Computed values

Task: estimate the MACE-MPA-0 (machine-learned potential) result for Ti<sub>5</sub>C<sub>2</sub>N<sub>3</sub> [R-3m].
Answer: bulk modulus B 270 GPa

Task: estimate the optB86b-vdW result for SnAs [Fm-3m] (on the lattice of SnSb).
Answer: bulk modulus B 23 GPa

Q: What does SevenNet-l3i5 (machine-learned potential) give for Ti<sub>2</sub>CuNiAl<sub>8</sub> [P4/mmm]?
A: The bulk modulus B is 97 GPa.

Task: estimate the PET-OMat-S (machine-learned potential) result for Ge3Pb2C3 [P3m1].
Answer: bulk modulus B 78 GPa

Q: What does GFN1-xTB (tight binding) give for Sn<sub>6</sub>O [P-31m] (remark: doubtful: it relaxed to a cell whose proportions differ from the given one's by over 8%)?
A: The bulk modulus B is 185 GPa.

Task: estimate the PET-OMat-S (machine-learned potential) result for Au<sub>4</sub>N<sub>3</sub>Cl<sub>3</sub> [C2].
Answer: bulk modulus B 41 GPa

Q: What does MACE-MPA-0 (machine-learned potential) give for WVC<sub>2</sub> [Pmm2]?
A: The bulk modulus B is 398 GPa.

Task: estimate the DFT (PBE) result for Na<sub>2</sub>YTe<sub>2</sub>F [Cmmm].
Answer: bulk modulus B 36 GPa